DFT results

Compound; Space group; Case; Method; Remark; Result; expt.
Ca4As2Se; R-3m, no. 166; -; r²SCAN; -; magnetic moment per atom 0.00 Bohr magnetons per atom; -
BiCu2SbS4; Pmn2_1, no. 31; -; r2SCAN+D4; -; "calculated density 5.78 g cm⁻³; energy above the convex hull of competing phases 21 meV per atom"; -
Li5IrSn2; P-4m2; -; r²SCAN; -; ΔHf -0.41 eV atom⁻¹; -
Mg4TiN4; P-1; -; r2SCANh; -; magnetic moment per atom 0.00 Bohr magnetons per atom; -
TaNbC2; P6_3/mmc, no. 194; -; r²SCAN; -; atomic volume 11.1 Å^3/atom; -
2H-GeSi; -; -; r2SCAN+rVV10; -; "calculated density 3.95 g cm⁻³; energy above the convex hull of competing phases 27 meV per atom; crystal binding energy relative to isolated atoms 4.41 eV atom⁻¹"; -
(201)-oriented (NH4)3MgZn4Ga2F15 surface; C2, no. 5; -; r²SCAN; -; surface formation energy 0.39 J/m2; -
(0001)-oriented Rb2Sn2O3 surface; R-3m, no. 166; -; r²SCAN; may be polar; surface formation energy 0.46 J/m2; -
Zn3Ti2Se3S4; P-3; -; HSE; -; theoretical electronic band gap 0.97 eV; -
RbScAl4CTeSe5; Cm; B on C's site; r2SCAN, against HSE06's band edges; -; "acceptor charge transition level referenced to the VBM 0.40 eV; depth of the defect's deepest level from the nearer band edge 0.40 eV"; -
BaLu2O4; Pnma, no. 62; -; HSE; -; theoretical electronic band gap 4.71 eV; -
(301)-oriented Zr2VSi2 surface; P4/mbm, no. 127; -; r²SCAN; -; surface formation energy 2.12 J/m2; -
BiSbTeSe2; R3m; (01-18) surface; r2SCAN+rVV10; -; surface formation energy 0.38 J/m2; -
AgTa3V2O13; R-3c, no. 167; -; r²SCAN; -; atomic volume 12.4 Å^3/atom; -
Mg2Zn3Sb4O15; P3c1, no. 158; -; HSE; -; "theoretical Eg^dir 2.55 eV; theoretical band gap including spin-orbit coupling 2.55 eV"; -
La2CoSnO6; P2_1/c, no. 14; -; r2SCAN+U; -; compression modulus 156 GPa; -
Ti3ON3; Pm-3m; (111) surface; r2SCAN+rVV10; -; surface formation energy 0.69 J/m2; -
NaSr2Ti3ON5; P4/nmm, no. 129; -; r²SCAN; -; "calculated density 4.20 g cm⁻³; energy above the convex hull of competing phases 22 meV per atom; crystal binding energy relative to isolated atoms 5.55 eV atom⁻¹"; -
Hg36O35(O3); P1; -; HSE; -; theoretical electronic band gap 2.91 eV; -
Cs2GeSe3; C2/m, no. 12; -; r2SCAN+rVV10, without spin-orbit coupling, at 300 K; -; "electron density-of-states effective mass 1.83 m_e; hole density-of-states effective mass 2.16 m_e"; -
CuZr2N2S2; P2/m, no. 10; -; r²SCAN; -; atomic volume 15.5 Å^3/atom; -
Zn2P2S6; C2/c, no. 15; -; r2SCAN+rVV10; -; "calculated density 2.89 g cm⁻³; energy above the convex hull of competing phases 37 meV per atom; crystal binding energy relative to isolated atoms 3.37 eV atom⁻¹"; Zn2P2S6 (monoclinic, C2/m): density = 3.24 g/cm³ (calculated from X-ray cell)
Hf3Tl2C2; P-3m1, no. 164; -; r²SCAN; -; theoretical electronic band gap 0.00 eV; -
SrMnGe; P4/nmm, no. 129; -; HSE; -; "theoretical Eg^dir 0.27 eV; theoretical band gap including spin-orbit coupling 0.26 eV"; -